First-principles data

At the DFT-r2SCAN level, lanthanum dialuminide (LaAl2) in I4_1/amd shows a theoretical density of 4.16 g cm⁻³, a decomposition energy (negative if stable) of 38 meV per atom, an energy of cohesion of 4.21 eV/atom and a DOS at E_F of 0.70 per eV per atom. When LaAl2 (Fd-3m) is measured, the density is 4.74 g/cm³ (X-ray density). According to r²SCAN+U, VO2(M2) in C2/m has a theoretical density of 4.65 g cm⁻³ and a decomposition energy (negative if stable) of -9 meV per atom. Experimentally, it has a density of 4.05 g/cm³ (VO2(B)). According to DFT-r2SCAN, cesium hydride (CsH) in P6_3/mmc has a theoretical density of 2.83 g cm⁻³, a decomposition energy (negative if stable) of 42 meV per atom and an energy of cohesion of 1.73 eV/atom. In experiments on CsH (Fm-3m), the density is 3.4 g/cm³ (298 K) and the cohesive energy is 82 kcal/mol (atomization energy per formula unit). At the r²SCAN+D4 level, C5H5NBrCl in P2_1/m shows a theoretical density of 1.97 g cm⁻³ and a decomposition energy (negative if stable) of 229 meV per atom. According to r²SCAN+D4, Bi2Ge2As2Se3 in P-3m1 has a theoretical density of 6.54 g cm⁻³, a decomposition energy (negative if stable) of 55 meV per atom and a DOS at E_F of 0.02 per eV per atom. According to DFT-r2SCAN, La2RhCd in Fm-3m has a theoretical density of 7.79 g cm⁻³, a decomposition energy (negative if stable) of 154 meV per atom, an energy of cohesion of 4.03 eV/atom and a DOS at E_F of 0.66 per eV per atom. According to DFT-r2SCAN, U2PN5 in Cmc2_1 has a theoretical density of 9.76 g cm⁻³, a decomposition energy (negative if stable) of 156 meV per atom and an energy of cohesion of 6.00 eV/atom. At the r²SCAN+rVV10 level, SnAlBa in P-6m2 shows a theoretical density of 4.88 g cm⁻³, a decomposition energy (negative if stable) of 17 meV per atom, an energy of cohesion of 3.72 eV/atom and a DOS at E_F of 0.44 per eV per atom.